silver bromide (AgBr) (F-43m)
functional: GFN1-xTB (tight binding)
Debye temperature from elastic constants: 114.0 K
observed: AgBr (Fm-3m): Debye temperature 150 K

cobalt (Co) (Fm-3m)
functional: PBE
Debye temperature from elastic constants: 507.9 K
observed: Debye temperature 410 K (cubic)

InGaAlP3 (Imm2)
functional: PET-OMAD-S (machine-learned potential)
Debye temperature from elastic constants: 365.1 K

W2TaTi (P4/mmm)
functional: PBEsol
Debye temperature from elastic constants: 277.8 K

Al3Mg (Cmmm)
functional: PBEsol
Debye temperature from elastic constants: 476.2 K

ScPbO3 (Pm-3m)
functional: MACE-MPA-0 (machine-learned potential)
Debye temperature from elastic constants: 345.2 K

Al5PAs4 (R3m)
functional: PET-MAD-S 1.6 (machine-learned potential)
Debye temperature from elastic constants: 404.6 K

RhRu3 (P-6m2)
functional: PBE
Debye temperature from elastic constants: 510.1 K